Calculated properties

compound; symmetry; system; functional; ΔEf [eV/atom]; experiment
Zr4Mo7SeO32; P1; -; r2SCANh; -2.4; -
Bi2Lu6Ta; P-62m; -; DFT (r2SCAN); -0.4; -
Ca5Ge3O11; P-1; -; r2SCAN+rVV10; -2.8; -
BaBiKO4; I4mm; -; r2SCAN+rVV10; -1.9; -
O20Sb12Sn; I23; -; DFT (r2SCAN); -1.3; -
IrNi8; I4/mmm; -; DFT (r2SCAN); 0.0; -
CdCu2SSnTe3; Cm; -; r2SCAN+rVV10; -0.3; -
Ta12V36BeC12; Pm; no spin; DFT (r2SCAN); -0.3; -
CuPbY; P63mc; -; DFT (r2SCAN); -0.5; -
Ag3AsSe4; Pmn21; -; r2SCAN+rVV10; -0.1; -
GeSc5Te5; C2/m; -; r2SCAN+rVV10; -1.4; -
Al3LaPt2; P6/mmm; -; DFT (r2SCAN); -1.0; -
pyrochlore Lu2O7V2; Fd-3m; -; hybrid DFT (HSE06); -3.1; -
MgPSbSi; I212121; -; DFT (r2SCAN); -0.3; -
C7Sc5W2; Cmmm; -; r2SCAN+rVV10; -0.6; -
Cr2TiO5; Cmcm; -; hybrid DFT (HSE06); -2.6; -
GeI4; P21/c; -; r2SCAN+rVV10; -0.3; GeI4 (Pa-3): formation enthalpy -141.8 kJ/mol (298 K)
O3Rb2V; Cmce; -; r2SCAN+U; -2.2; -
fresnoite-type O8Rb2V3; -; -; r2SCAN+U; -2.5; -
AgZnInTe3; C2221; -; DFT (r2SCAN); -0.4; -
Be15GaSn16P32; P-4; -; DFT (r2SCAN); -0.3; -
ZnIn2O4; P4122; -; DFT (r2SCAN); -1.7; -
CTiZr; Imma; -; DFT (r2SCAN); -0.7; -
Ag2GeHgS2Se2; C2; -; HSE06+D3; -0.3; -